crystal	space group	method	remark	result
CsNb2HO5	P4_1, #76	r2SCAN	-	density 4.66 g/cm3; energy relative to the most stable decomposition products 37 meV per atom; cohesive energy 5.78 eV/atom
Ba3NbAs3O	Pnma, #62	r2SCAN+rVV10	-	calculated Kane energy E_P of the lowest direct interband transition 0.04 eV
RuAsTe	P2_1/c, #14	r2SCAN+rVV10	-	maximum Brillouin figure of merit n⁷p²/(ρv) 2218 10⁻⁹ m² s/kg; orientation-averaged dn/dp -14.05 10⁻³ per GPa; highest photoelastic stress coefficient 28.25 per TPa; largest longitudinal-mode acousto-optic figure of merit 59.84 10⁻¹⁵ s³/kg
Ra2AgAu	Amm2	r2SCAN	-	formation energy from the elements -0.5 eV/atom
ScPd3H	Pm-3m, #221	PBEsol	-	electron-phonon-coupling-weighted log-average phonon energy 15.2 meV; product λ⟨ω²⟩ of EPC constant and mean square phonon frequency 59 meV²
Sr3(BO3)2	R-3c, #167	r2SCAN+rVV10, averaged at 300 K	-	average hole effective mass 2.82 m0
SrIn2As2	P63/mmc	HSE06	-	net spin moment 0.0 μB per atom
NaBiSn2Te4	C2/m, #12	r2SCAN	without LO-TO splitting	maximum zone-center phonon frequency (no LO-TO splitting) 139 cm-1
LuYCBr2	P3m1, #156	HSE06+D3	-	average volume per atom 22 A^3/atom
KAu2Zn3	P6/mmm, #191	r2SCAN	-	net spin moment 0.0 μB per atom